compound; symmetry; case; theory; remark; E_form [eV]
Sc3In3Ga2N8; P2/m; neutral In vacancy (V_In) (site 2 of 2), 32-atom supercell, elemental reference states; DFT-r2SCAN; -; 4.0
Y4Sb3Bi; Pm-3m; neutral Bi self-interstitial (Bi_i), 32-atom supercell, elemental reference states; DFT-r2SCAN; -; 4.6
Sr5MgZn2; Fmmm; neutral Mg-on-Zn antisite defect (Mg_Zn), 32-atom supercell, elemental reference states; DFT-r2SCAN; -; 0.4
Sc3Sb2Te; P63/mmc; neutral Te interstitial, 48-atom cell, from the pure elements; MS-B86bl; doubtful: it includes the strain energy of another functional's geometry; 3.5
GaB4P5; R3m; neutral Ga self-interstitial (Ga_i), 40-atom supercell, elemental reference states; DFT (LDA); doubtful: it includes the strain energy of another functional's geometry; 3.8
AcMoGeO6; P312; neutral Ge self-interstitial (Ge_i), 27-atom supercell, elemental reference states; DFT-PBEsol; doubtful; 2.5
FrBe2BO3F2; R32; neutral Fr vacancy (V_Fr), 36-atom supercell, elemental reference states; LAK; doubtful: it includes the strain energy of another functional's geometry; 6.8
Mg2BiO4; I41/amd; neutral Bi vacancy (V_Bi), 28-atom supercell, elemental reference states; SevenNet-l3i5 (machine-learned potential); -; 6.6
UPd2Al3; P6/mmm; neutral Al vacancy (V_Al), 36-atom supercell, elemental reference states; DFT-PBEsol; not the ground state; 1.9
W2Mo2SSe7; P3m1; neutral Se vacancy (V_Se) (site 1 of 7), 36-atom supercell, elemental reference states; rev-vdW-DF2; -; 3.0
W3MoSe2Te6; P-6m2; neutral Te-on-Se antisite defect (Te_Se), 36-atom supercell, elemental reference states; r2SCAN+rVV10; -; 0.6
TiNb3C3; R3m; neutral N in an interstitial position (N_i), 28-atom supercell, elemental reference states; rev-vdW-DF2; doubtful: it includes the strain energy of another functional's geometry; -3.3
In4BiTe3; I4/mmm; neutral In vacancy (V_In) (next to 1 Bi and 5 Te), 32-atom supercell, elemental reference states; DFT-HSE06; doubtful: it includes the strain energy of another functional's geometry; 0.6
W2N; P63/mmc; neutral W vacancy (V_W), supercell size: 24 atoms, chemical potential limit: W-rich; DFT-PBEsol; -; 2.4
CdZn5Te6; R3; neutral Te vacancy (V_Te) (site 1 of 4), 24-atom supercell, elemental reference states; DFT-HSE06; -; 2.9
MgLa3O; Pm-3m; neutral Mg-on-La antisite, 40-atom cell, from the pure elements; r2SCAN+SOC; doubtful: it includes the strain energy of another functional's geometry; 1.0